- InGaNAs (space group R3m): N12 (remark: without LO-TO splitting) highest zone-center phonon frequency 556 cm⁻¹
- MoCaN2 (space group P6_3/mmc): SevenNet-0 (machine-learned potential) lowest optical phonon at the zone centre (negative if imaginary) 98.35 cm⁻¹
- Al4N3Sb (space group Pmm2), on the lattice of Al4N3As: PBEsol+D3(BJ) density of states within about 0.2 eV of the Fermi level 0.120 states/eV per atom
- TlNa2PO4 (space group Imm2): MACE-MPA-0 (machine-learned potential) lowest optical phonon at the zone centre (negative if imaginary) -102.7 cm⁻¹
- PdY3Ba (space group Pm-3m): PET-OMAD-S (machine-learned potential) volume 33.6 Å³ per atom
- PtNiGeSi (space group Pmm2), at 7.5 GPa: r2SCAN lowest optical phonon at the zone centre (negative if imaginary) 136.2 cm⁻¹
- Mo2W (space group P-1), +3% biaxial strain in the (010) plane, other dimensions held: optB88-vdW density of states within about 0.2 eV of the Fermi level 0.626 states/eV per atom
- Mg2SiGeO6 (space group C2/m): HSE06 theoretical band gap 5.64 eV
- Zn3SnMgO5 (space group Imm2): LDA formation energy -1.75 eV per atom
- Ti2Ge5C7 (space group R3m), +2.4% biaxial strain in the (0001) plane, other dimensions held: r2SCAN+D3(BJ)-ATM energy relative to the unstrained cell 19.35 meV/atom, mean in-plane stress, positive in tension 9.997 GPa
- In2La4CaSrN2 (space group I4/mmm): optB86b-vdW volume 26.3 Å³ per atom
- SnCdCu2S2Te2 (space group Fmm2), at 0.5 GPa: PET-OMat-S (machine-learned potential) volume 25.9 Å³ per atom
- MoTi4Nb (space group P3m1): PBEsol bulk modulus 145 GPa
- AuLaTe (space group P4/nmm): PET-OMat-S (machine-learned potential) (remark: without LO-TO splitting) highest zone-center phonon frequency 124 cm⁻¹
- MgSbO2F (space group P21/m), +2% uniaxial strain along [001]: vdW-DF volume 15.2 Å³ per atom
- Bi3YS4Se2 (space group Pm): rVV10 mean electron effective mass 0.30 electron masses